DFT results

| Compound | Symmetry | Case | Theory | Remark | Result |
|---|---|---|---|---|---|
| ferroelectric orthorhombic (Pca2_1) Hf0.5Zr0.5O2(111) sandwiched between short-circuited Cr(111) electrodes | - | 6 cation planes thick, ordered alloy, bcc Cr strained to fit the film, abrupt single-domain model, polarization counted from cubic fluorite, at the interface that the polarization points away from | r2SCAN+rVV10 | not checked against measurements; the electrode is strained by up to 6.0% | surface density of contacts between the film's Zr and the electrode's Cr 13.3 per nm²; minimum d(Zr–Cr) across the interface (film Zr, electrode Cr) 2.85 angstrom; average Zr(film)–Cr(electrode) bond length 3.18 angstrom |
| cubic Co | No. 225 | free-standing 0.2 nm thick (111) film, 1-atomic-layer slab | PBEsol | - | largest local magnetic moment on any atom 1.91 μB; Σμ_i over all atoms in the 1-atom cell 1.91 μB |